Computed values

r²SCAN+rVV10//rev-vdW-DF2 predicts that the Al(N(CH3)2)3F adsorbate on the (110) face of RuAl terminated by aluminum and ruthenium (remark: the same calculation in rev-vdW-DF2 missed its lab check; the slab's lower magnetic state isn't used) has a formation energy (against Al(s), CH4(g), NH3(g), HF(g) and H2(g)) of 1.05 eV.